Calculated properties

r2SCAN predicts that Ti4SiN3 [P63/mmc] has a mean on site force constant (Ti) of 223 N/m, a mean on site force constant (Si) of 114 N/m and a mean on site force constant (N) of 245 N/m.
r2SCAN+rVV10 predicts that cubic Na6SnCl8 [Fm-3m] has a mean on site force constant (Na) of 35 N/m, a mean on site force constant (Sn) of 87 N/m and a mean on site force constant (Cl) of 43 N/m.
r2SCAN+rVV10 predicts that 3R-MoSeS [R3m] has a mean on site force constant (Mo) of 382 N/m, a mean on site force constant (Se) of 196 N/m and a mean on site force constant (S) of 200 N/m.
r2SCAN gives cubic CaAu5 [F-43m] a mean on site force constant (Ca) of 49 N/m and a mean on site force constant (Au) of 104 N/m.
r2SCAN predicts that Dy2O2(SO4) [C2/c] has a mean on site force constant (Dy) of 225 N/m, a mean on site force constant (S) of 1262 N/m and a mean on site force constant (O) of 313 N/m.
r2SCAN predicts that hexagonal EuCuP [P6_3/mmc] has a mean on site force constant (Eu) of 86 N/m, a mean on site force constant (Cu) of 95 N/m and a mean on site force constant (P) of 125 N/m.
r2SCAN+U gives Ba3Fe2NbO9 [P-3m1] a mean on site force constant (Ba) of 126 N/m, a mean on site force constant (Fe) of 197 N/m, a mean on site force constant (Nb) of 372 N/m and a mean on site force constant (O) of 132 N/m.
r2SCAN gives orthorhombic Dy3ReO7 [C222_1] a mean on site force constant (Dy) of 227 N/m, a mean on site force constant (Re) of 579 N/m and a mean on site force constant (O) of 202 N/m.
r2SCAN+U gives orthorhombic Rb2CrF5 [Pnma] a mean on site force constant (Rb) of 42 N/m, a mean on site force constant (Cr) of 455 N/m and a mean on site force constant (F) of 113 N/m.
r2SCAN predicts that rhombohedral Ba3SrRhO6 [R-3c] has a mean on site force constant (Ba) of 97 N/m, a mean on site force constant (Sr) of 157 N/m, a mean on site force constant (Rh) of 445 N/m and a mean on site force constant (O) of 119 N/m.
r2SCAN predicts that Cd4ZnO5 [I4] has a mean on site force constant (Cd) of 140 N/m, a mean on site force constant (Zn) of 98 N/m and a mean on site force constant (O) of 112 N/m.
r2SCAN+U gives tetragonal Sr2MnSbO6 [I4/m] a mean on site force constant (Sr) of 107 N/m, a mean on site force constant (Mn) of 300 N/m, a mean on site force constant (Sb) of 585 N/m and a mean on site force constant (O) of 184 N/m.
r2SCAN+rVV10 gives MgAgSb [F-43m] a mean on site force constant (Mg) of 49 N/m, a mean on site force constant (Ag) of 86 N/m and a mean on site force constant (Sb) of 100 N/m.
r2SCAN predicts that monoclinic Sr3BiAlO6 [P2_1/c] has a mean on site force constant (Sr) of 131 N/m, a mean on site force constant (Bi) of 288 N/m, a mean on site force constant (Al) of 328 N/m and a mean on site force constant (O) of 160 N/m.
r2SCAN predicts that Hf3Cu4Ge2 [P-62m] has a mean on site force constant (Hf) of 163 N/m, a mean on site force constant (Cu) of 116 N/m and a mean on site force constant (Ge) of 194 N/m.
r2SCAN predicts that B-type Eu2O3 has a mean on site force constant (Eu) of 206 N/m and a mean on site force constant (O) of 120 N/m.